- gas-phase reaction Si(vinyl)4 → SiH(vinyl)3 + C2H2: PBE0-D3(BJ) (remark: not checked against measurements) molar enthalpy of reaction, Δ_rH_m, at 298 K 201.6 kJ mol⁻¹, entropy of reaction at 298 K and 1 bar 138 J/(mol K)
- the gas-phase reaction ScCp3 → ScCp2 + Cp: r2SCAN+rVV10//PBE0-D3(BJ) (remark: not checked against measurements) 298 K enthalpy of reaction 296.4 kJ mol⁻¹
- gas-phase reaction AlCpI2 → AlCp + I2: CCSD(T)//PBE0-D3(BJ) (remark: not checked against measurements) 298 K enthalpy of reaction 306.1 kJ mol⁻¹
- gas-phase reaction Al(C2H5)2Br → Al(C2H5)(CH2)Br + CH3: ωB97M(2)//PBE0-D3(BJ) (remark: not checked against measurements) 298 K enthalpy of reaction 351.0 kJ mol⁻¹